Calculated properties

formula & space group & case & theory & remark & result \\
\hline
Ta$_{2}$AlC & No. 194 & vacancy-assisted tin migration, on the Al sublattice, in a pair with one Al vacancy & optB86b-vdW on r2SCAN geometries & not checked against measurements & solute–vacancy binding enthalpy at 0 K (positive when the pair is bound) 0.28 eV \\
hydrogen-terminated silicon (100)-(2×1) with singly capped dimer atoms and 5.1 × 10¹⁴ cm⁻² of iodine in place of hydrogen & - & recoil ejection of SiI from the surface, SiI group with 3 Si–Si bonds to the solid and its Si at 2.35 Å below the outermost atom, launched as a whole with 28.13 eV along the outward normal, 1.18 nm² surface cell, T = 0 K, single trajectory & r2SCAN molecular dynamics & - & potential energy change at 66.31 fs 7.65 eV; potential energy change at 76.52 fs 8.29 eV; potential energy change at 127.59 fs 9.11 eV; potential energy change at 142.76 fs 9.12 eV \\
first reaction intermediate formed when the OH⁻ ion cleaves the Ge-O bond of Ge(OH)-OGeOH (a model cluster for GeO) in aqueous solution & - & 3 further explicit waters, etchant at 1 mol/L, associative path; at this point: adduct & ωB97M-V/SMD//B3LYP-D4 & - & Wiberg bond order (WBO) of the germanium–oxygen bond to the leaving group 0.66; net atomic charge of the germanium centre from intrinsic atomic orbitals 0.77 e; q$_{IAO}$(leaving O) -0.90 e \\
otherwise clean InN(10-10) & - & reaction CH3* → CH2* + H* (decomposition of an adsorbed fragment; the group's H moves to a surface N atom that is three or more bonds from its site, and its C atom bonds to a surface In atom that is two bonds from its site) at two bonded surface atoms (In-CH3 and N-H), 1.61 nm² cell & RPBE//r2SCAN+rVV10 & not checked against measurements & reaction energy 0.25 eV; reaction energy to the product at the most stable site found -0.74 eV \\